| compound | space group | method | remark | energy relative to the composition-weighted average of Ba2ZrTiO6 and Sr2ZrTiO6 in their P4/mmm forms [meV per atom] |
|---|---|---|---|---|
| BaSrZrTiO6 | Pmmm | PBEsol+U | doubtful: it includes the strain energy of another functional's geometry | 2.206 |